DFT results

| formula | space group | method | wire-grid extinction ratio at 365 nm [dB] | wire-grid transmittance at 365 nm [%] |
|---|---|---|---|---|
| Ta3V2Ir5Ge5 | I-4m2, no. 119 | Meep, on r2SCAN with the gap of HSE06 | 56.0 | 59 |